Computed values

crystal; space group; case; functional; phonon frequency below which 50% of the heat is carried for a grain size of 100 nm [cm⁻¹]; phonon frequency below which 90% of the heat is carried for a grain size of 100 nm [cm⁻¹]
BaGa₂GeS₆ (BGGS); P1, triclinic; calculated at 300 K; DFT (r2SCAN); 39; 167
Sr3Ga3Ge2TaO14; P321; at 300 K; DFT (r2SCAN); 57; 262
2H-zinc sulfide; -; calculated at 300 K; DFT (r2SCAN); 75; 143
CrVO4-type titanium(III) phosphate; -; calculated at 600 K; r²SCAN+U; 124; 293